Crystal & Symmetry & System & Method & Surface formation energy [J/m2] \\
\hline
AgCuGa2O4 & P-6m2 & (10-10) surface & r²SCAN & 0.9 \\